At the PET-OMat-S (machine-learned potential) level, GaB5P6 (P31m) shows a volume of 13.0 Å3/atom.
At the optB88-vdW level, ordered GeS0.25Te0.75 (Pm) shows a volume of 28.1 Å3/atom.
At the PBEsol level, PdNi7 (P2/m) shows a volume of 11.0 Å3/atom.
At the PBE+D3(BJ) level, HfPtS4 (P2/m) shows a volume of 19.7 Å3/atom.